## orthorhombic BaI₂ (#62), +4.5% biaxial strain in the (001) plane
GGA-PBEsol results
strain energy: 19.60 meV/atom
direction-averaged in-plane stress σip (positive for tension): 1.625 GPa

## Ca₂Mn₂N (#123), -1% biaxial strain in the (001) plane
CHGNet 0.3.0 (machine-learned potential) results
strain energy: 1.457 meV/atom
direction-averaged in-plane stress σip (positive for tension): -1.338 GPa

## CuInI4 (P-3m1), -1.2% biaxial strain in the (0001) plane
PBE+D3(BJ) results
strain energy: 1.404 meV/atom
direction-averaged in-plane stress σip (positive for tension): -0.594 GPa

## Nb2W3 (Fmmm), +3% biaxial strain in the (001) plane, other dimensions held
PET-MAD-S 1.6 (machine-learned potential) results
strain energy: 37.88 meV/atom
direction-averaged in-plane stress σip (positive for tension): 11.46 GPa

## InGaY₂N₄ (#111), -0.75% biaxial strain in the (100) plane
SevenNet-0+D3(BJ) (machine-learned potential) results
strain energy: 0.617 meV/atom
direction-averaged in-plane stress σip (positive for tension): -0.844 GPa

## HfTi₂VO₈ (#8), -3% biaxial strain in the (001) plane
GGA-PBE results
remark: doubtful
strain energy: 22.22 meV/atom

## GeSi₂O₆ (#5), -0.5% biaxial strain in the (001) plane
r²SCAN results
strain energy: 0.346 meV/atom
direction-averaged in-plane stress σip (positive for tension): -0.407 GPa

## Ga₂AlPAs₂ (#6), +1% biaxial strain in the (001) plane
GFN1-xTB (tight binding) results
strain energy: 1.747 meV/atom
direction-averaged in-plane stress σip (positive for tension): 1.232 GPa